1. monoclinic Na2HOCl (P21/m): r²SCAN mean first-shell distance ⟨R⟩ for the Na site 2.461 angstrom